formula	system	theory	remark	result
bare Co(0001)	ordered monolayer of the sulfonic acid C10H5F17O3S (R-SO3H → RSO3* + ½ H2, R = 1H,1H,2H,2H-perfluorodecyl), 3.81 molecules per nm², 2 per cell	rev-vdW-DF2	-	total number of gauche linkages in the tails 0 per cell; mean number of surface anchoring bonds 3 per molecule; mean O_ads–Co_surf bond length 2.13 angstrom
bare (111)-oriented platinum surface	ordered monolayer of the amine C18H39N (R-NH2 → RNH2*, R = octadecyl), packing density 4.28 molecules/nm², 2 per supercell	rev-vdW-DF2	-	total number of gauche linkages in the tails 0 per cell; mean number of surface anchoring bonds 1 per molecule; mean N_ads–Pt_surf bond length 2.17 angstrom
bare MgO(100) surface	ordered monolayer of the alcohol C12H26O (R-OH → RO* + H*, R = dodecyl, H* on a surface anion), packing density 3.25 molecules/nm², 2 per supercell	rev-vdW-DF2	protons moved, so the layer isn't quite the equation's product	total number of gauche linkages in the tails 0 per cell; mean number of surface anchoring bonds 1 per molecule; mean O_ads–Mg_surf bond length 2.12 angstrom
bare (0001)-oriented ruthenium surface	ordered monolayer of the alkyne C12H5F17 (R-C≡CH → RCC* + ½ H2, R = 1H,1H,2H,2H-perfluorodecyl), packing density 2.65 molecules/nm², 1 per supercell	rev-vdW-DF2	-	total number of gauche linkages in the tails 0 per cell; mean number of surface anchoring bonds 6 per molecule; mean C_ads–Ru_surf bond length 2.15 angstrom